First-principles data

## gas-phase Rh(O)H₂ fragmenting into RhH₂ and atomic oxygen
r²SCAN-D4//ωB97X-D3(BJ) results
remark: not checked against measurements
bond dissociation energy at 0 K: 3.89 eV

## gas-phase dissociation Fe(CO)3(CNMe) → Fe(CO)3 + CNMe, CNMe: methyl isocyanide
r²SCAN-D4//ωB97X-D3(BJ) results
remark: not checked against measurements; a ground state's spin is unsure
bond dissociation energy at 0 K: 1.84 eV

## gas-phase OsOCl fragmenting into OsCl and atomic oxygen
r²SCAN-D4//ωB97X-D3(BJ) results
remark: not checked against measurements
bond dissociation energy at 0 K: 6.30 eV

## gas-phase AlH(CF₃) fragmenting into Al(CF₃) and atomic hydrogen
B2GP-PLYP-D3(BJ)//ωB97X-D3(BJ) results
remark: not checked against measurements
bond dissociation energy at 0 K: 1.83 eV

## gas-phase dissociation Se(NH2)(NEtMe) → Se(NEtMe) + NH2
r²SCAN-D4//ωB97X-D3(BJ) results
remark: not checked against measurements
bond dissociation energy at 0 K: 1.99 eV

## Rh(CO)(PH₃)(g) dissociating to Rh(PH₃)(g) and CO(g)
CCSD(T)//ωB97X-D3(BJ) results
remark: not checked against measurements
bond dissociation energy at 0 K: 1.76 eV

## the gas-phase dissociation InH2(NMe2) → InH(NMe2) + H
PBE0-D3(BJ)//ωB97X-D3(BJ) results
remark: not checked against measurements
bond dissociation energy at 0 K: 2.93 eV

## gas-phase dissociation AsHEt → AsH + C2H5
B2GP-PLYP-D3(BJ)//ωB97X-D3(BJ) results
remark: not checked against measurements
bond dissociation energy at 0 K: 2.34 eV

## gas-phase dissociation Se(SiMe3)F → SeF + SiMe3
B2GP-PLYP-D3(BJ)//ωB97X-D3(BJ) results
remark: not checked against measurements
bond dissociation energy at 0 K: 3.33 eV

## gas-phase dissociation GeMe3(OiPr) → GeMe2(OiPr) + CH3
B2GP-PLYP-D3(BJ)//ωB97X-D3(BJ) results
remark: not checked against measurements
bond dissociation energy at 0 K: 3.36 eV

## RuH₂(PF₃)₂(g) dissociating to RuH₂(PF₃)(g) and PF₃(g)
B2GP-PLYP-D3(BJ)//ωB97X-D3(BJ) results
remark: not checked against measurements
bond dissociation energy at 0 K: 1.77 eV

## the gas-phase dissociation SiFClI2 → SiFClI + I
ωB97M-V//ωB97X-D3(BJ) results
remark: not checked against measurements
bond dissociation energy at 0 K: 3.07 eV

## Sn(OH)₂(g) dissociating to Sn(OH)(g) and OH(g)
ωB97M-V//ωB97X-D3(BJ) results
remark: not checked against measurements
bond dissociation energy at 0 K: 4.08 eV

## gas-phase dissociation Sn(allyl)Cl3 → Sn(allyl)Cl2 + Cl
B2GP-PLYP-D3(BJ)//ωB97X-D3(BJ) results
remark: not checked against measurements
bond dissociation energy at 0 K: 3.54 eV

## the gas-phase dissociation Mo(O)Et → MoO + C2H5
B2GP-PLYP-D3(BJ)//ωB97X-D3(BJ) results
remark: not checked against measurements
bond dissociation energy at 0 K: 2.74 eV

## gas-phase dissociation InH2(OEt) → InH(OEt) + H
r²SCAN-D4//ωB97X-D3(BJ) results
remark: not checked against measurements
bond dissociation energy at 0 K: 2.80 eV